- the gas-phase reaction SbH2(NEt2) → SbH3 + EtN=CHMe: transition-state theory on CCSD(T)//PBE0-D3(BJ) (remark: not checked against measurements) log10[k∞(200 °C)/s⁻¹] -16.1, log10[k∞(300 °C)/s⁻¹] -10.9, log10[k∞(400 °C)/s⁻¹] -7.3
- L21 Au2ScAl, r2SCAN-relaxed structure: r2SCAN + Boltzmann transport with a constant relaxation time (remark: this method missed its lab check on Hall coefficients for a constant mean free path) ordinary RH at 295 K (low-field limit, negative if electron-like) 0.056 ×10⁻¹⁰ m³/C
- gas-phase dissociative electron attachment e⁻ + Ru(allyl)I → Ru(allyl)⁻ + I: r2SCAN-D4//ωB97X-D3(BJ) (remark: not checked against measurements; a ground state's spin is unsure; lacks the spin-orbit correction) thermochemical onset at 0 K 2.99 eV
- wurtzite GaN (P63mc), As on N's site next to a vacancy of N, charge -1, atom: As with 4 Ga at 2.27 to 2.33 Å, part of the defect: r2SCAN ΔSCF (remark: such values missed their lab check) As 3d binding energy minus that of arsenic substituting for gallium in charge state +2 -5.33 eV, As 3d initial-state CLS vs. As_Ga (q = +2) -5.29 eV, final-state contribution to the As 3d core-level shift relative to As on the Ga site in charge state +2 -0.04 eV